DFT results

| Compound | Space group | Case | Functional | Remark | Isotropic ⁸⁷Sr hyperfine coupling a [MHz] | Axial ⁸⁷Sr hyperfine coupling b (A∥ = a + 2b) [MHz] |
|---|---|---|---|---|---|---|
| baddeleyite-type hafnium oxide | - | defect pair of Sr substituting for Hf and Ta substituting for Hf, charge 0, spin 1/2, about C1 symmetry, nucleus: Sr with 7 O at 2.32 to 2.47 Å, part of the defect, 2.37 Å from the atom with the most spin | r²SCAN on HSE06 geometries | the isotropic part lacks core polarization | -21.7 | -5.70 |
| beta-Ga2O3 | C2/m | Sr on Ga's site, charge 0, spin 1/2, on the Ga site with 6 O at a mean 2.00 Å, about C1 symmetry, nucleus: Sr with 7 O at 2.25 to 2.95 Å, part of the defect, 2.39 Å from the atom with the most spin | PBEsol on HSE06 geometries | a lower, rearranged state exists; the isotropic part lacks core polarization | 1.58 | -5.93 |